Calculated properties

We ran HSE06 on BaAuGa₃ (I4mm) and found that its density of states within about 0.2 eV of the Fermi level is 0.354 states/eV per atom, its shear modulus (Hill average) is 28.74 GPa, its Young's modulus (Hill average) is 74.17 GPa, its elastic constant C11 is 98.87 GPa, its elastic constant C12 is 23.01 GPa and its elastic constant C13 is 51.03 GPa.

When Nb2Ag (P4/nmm) is calculated with PET-OMAD-S (machine-learned potential), the highest zone-centre vibration of the computed cell is 214.3 cm⁻¹.